Calculated properties

nickel phosphide NiP [Cmc2$_{1}$] by r²SCAN => Ni 3d partial density of states at the Fermi level per eV per Ni atom 0.42, P 3p partial density of states at the Fermi level per eV per P atom 0.23
Ir$_{2}$TaAl intermetallic [P4/mmm] by r²SCAN => Ir 5d partial density of states at the Fermi level per eV per Ir atom 0.27, Ta 5d partial density of states at the Fermi level per eV per Ta atom 0.75, Al 3p partial density of states at the Fermi level per eV per Al atom 0.098
Rh3Bi2As2 [P21/c] by r²SCAN => Rh 4d partial density of states at the Fermi level per eV per Rh atom 0.69, Bi 6s partial density of states at the Fermi level per eV per Bi atom 0.077, Bi 6p partial density of states at the Fermi level per eV per Bi atom 0.45, As 4s partial density of states at the Fermi level per eV per As atom 0.060, As 4p partial density of states at the Fermi level per eV per As atom 0.44
Ti2Pd9In [P4/mmm] by r²SCAN => Ti 3d partial density of states at the Fermi level per eV per Ti atom 0.49, Pd 4d partial density of states at the Fermi level per eV per Pd atom 0.18, In 5s partial density of states at the Fermi level per eV per In atom 0.061, In 5p partial density of states at the Fermi level per eV per In atom 0.15